We ran PW91 on Hf₄ZrTiN₄ (Pm, no. 6) (remark: doubtful: it includes the strain energy of another functional's geometry) and found that its E_mix (ref. Hf₂ZrN₂ and Hf₂TiN₂, both P2/m) is 12.31 meV per atom.